Calculated properties

Sb on Ni's site in amorphous Ni60Nb40, mean over sites / RPBE on r²SCAN geometries (remark: the same calculation in r2SCAN missed its lab check; a learned potential made the glass; only 2 sites gave a value; sites were chosen for an easy hop of the host's atom) / ΔQ relative to Ni self-diffusion (ΔE_m − E_b, vacancy mechanism, E_b > 0 for attraction) -0.59 eV
substitutional Re on the Ni site in amorphous Ni50Zr50, mean of the per-site values / RPBE on r²SCAN geometries (remark: the same calculation in r2SCAN missed its lab check; a learned potential made the glass; only 1 site gave a value; sites were chosen for an easy hop of the host's atom) / ΔQ relative to Ni self-diffusion (ΔE_m − E_b, vacancy mechanism, E_b > 0 for attraction) 0.32 eV